According to SG4, an arsenic-for-selenium substitution (next to 2 Ge and 1 Sn) in a sheet of ordered Sn$_{0.5}$Ge$_{0.5}$Se (1 out of 16) has a vacuum work function of 4.32 eV.

At the r2SCAN+D3(BJ) level, the (010) facet of Cs$_{2}$PdAuO$_{4}$ (Amm2) (10.4 Å thick) shows a vacuum work function of 3.58 eV.